Simulation summary

r²SCAN run on amorphous InGaZnO₄, O atom (neighbours Ga at 1.92 Å (which has 5 O), Zn at 1.97 Å (4 O), Zn at 2.06 Å (5 O), In at 2.18 Å (5 O)), no defects, quench #8 (remark: not checked against measurements; a learned potential made the glass) finished: initial-state O 1s binding-energy shift (relative to its element's mean in the defect-free film) = 0.16 eV